Calculated properties

Task: estimate the PBEsol result for the (110) face of B2 NiMn (space group Pm3̄m) (4.1 Å slab).
Answer: vacuum work function 4.5 eV

Task: estimate the SevenNet-0 (machine-learned potential) result for N substituting for O in NbO (space group Pm-3m) (1 in 12).
Answer: energy of substitution 2.4 eV

Task: estimate the PET-MAD-S 1.6 (machine-learned potential) result for the (100) face of TiVGe₂ (space group Imm2) (8.0 Å slab).
Answer: surface energy σ 1.8 J m-2

Q: What does LDA give for an atomically thin sheet of Ge₂SbScSe₅ (space group P3m1) (1 ML) (remark: doubtful)?
A: The CBM depth below vacuum is 4.4 eV.

Task: estimate the PBE result for AlB2-type VB₂ (space group P6/mmm).
Answer: E_f -0.7 eV per atom
As measured, it has a formation enthalpy of -203.76 kJ/mol (298 K).

Task: estimate the SevenNet-0 (machine-learned potential) result for neutral interstitial oxygen in Sr₂HfZrO₆ (space group C2/m) (30-atom simulation cell, with respect to the elemental phases).
Answer: ΔE_f 1.0 eV

Q: What does PBEsol give for the (11-20) surface of Ga2AlBAs4 (space group P3m1) (7.7 Å film)?
A: The IP is 5.2 eV.

Q: What does PBE give for an atomically thin sheet of ordered GeSe₀.₇₅S₀.₂₅?
A: The CBM depth below vacuum is 3.4 eV.

Q: What does PBEsol give for V₂Pt₅NiSi₈ (space group Pm)?
A: The theoretical band gap E_g is 0.0 eV.

Q: What does MACE-MPA-0 (machine-learned potential) give for a neutral Cu interstitial in ScInO3 (space group R3c) (40-atom cell, from the pure elements)?
A: The ΔE_f is 2.9 eV.

Q: What does vdW-DF-cx give for the (001) surface of AgAl3 (space group C2/m) (9.9 Å film) (remark: doubtful: it includes the strain energy of another functional's geometry)?
A: The surface energy σ is 1.1 J m-2.

Task: estimate the r2SCAN result for the (001) face of MnP-type PdGe (space group Pnma) (9.5 Å slab).
Answer: density of states within about 0.2 eV of the Fermi energy 0.498 states/eV per atom

Task: estimate the PBE result for substitutional arsenic on the oxygen site (next to 3 W) in WVO₄ (space group P6̄m2) (1/16 substitution).
Answer: density of states within about 0.4 eV of the Fermi energy 0.352 states/eV per atom, spin polarisation in the vicinity of the Fermi level -23.07 %, net spin magnetisation per cell 2.087 μB and maximum site-projected spin moment 0.653 μB

Task: estimate the PBE result for PbSrTi₂O₆ (space group P4mm).
Answer: lattice parameter a 3.929 angstrom and cell length c 8.181 angstrom

Task: estimate the MACE-MPA-0 (machine-learned potential) result for the (010) face of Be₃ZnSTeSe₂ (space group Cm) (7.6 Å slab).
Answer: surface energy σ 0.4 J m-2

Task: estimate the LDA result for the (112̄0) face of beta-KBiS₂ (8.2 Å slab) (remark: doubtful: it includes the strain energy of another functional's geometry).
Answer: surface energy σ 0.5 J m-2